cubic ScCu3 (Pm-3n) by DFT-r2SCAN → volume-normalised absorption cross-section of a small spherical particle in water over 400–700 nm 14 μm²/μm³, volume-normalised absorption cross-section of a small spherical particle in water over 700–1350 nm 1.4 μm²/μm³
tetragonal Ca2Ag3Zn4In (P-4m2) by DFT-r2SCAN → volume-normalised absorption cross-section of a small spherical particle in water over 400–700 nm 28 μm²/μm³, volume-normalised absorption cross-section of a small spherical particle in water over 700–1350 nm 2.5 μm²/μm³